DFT results

Within DFT (r2SCAN), Pt2CuZn [Fm-3m, No. 225] is found to have a mean atomic volume of 13.7 Å3/atom.
Within DFT (r2SCAN), Y4RuGa [C2/c, No. 15] is found to have a d(log moment)/d(log volume) of 5.74 and a bulk modulus of 48.2 GPa.